[DFT-r2SCAN] amorphous oxide of Ga and Zn in the atomic ratio 1:2, Zn atom (bonded to 4 O; 3.59 Å from the defect) at an O vacancy (charge 0; the missing O was bonded to 1 Ga and 3 Zn; nearest metals Zn at 1.4 Å, Ga at 1.7 Å, Zn at 1.9 Å, Zn at 2.4 Å and Zn at 3.4 Å) (remark: such values missed their lab check; a learned potential made the glass): electric quadrupole interaction constant C_Q(⁶⁷Zn) = 22.4 MHz, electric-field-gradient (EFG) asymmetry η = 0.43
[HSE06 on r2SCAN geometries] a-InGaZnO (In:Ga:Zn = 1:2:1), Zn atom (bonded to 5 O; to 6 O without the defect; 2.65 Å from the defect) at an O vacancy (charge 0; the missing O was bonded to 2 Ga and 1 Zn; nearest metals Ga at 1.6 Å, Ga at 1.9 Å, Zn at 2.6 Å, Ga at 3.0 Å and Ga at 3.1 Å) (remark: such values missed their lab check; a learned potential made the glass): electric quadrupole interaction constant C_Q(⁶⁷Zn) = -16.7 MHz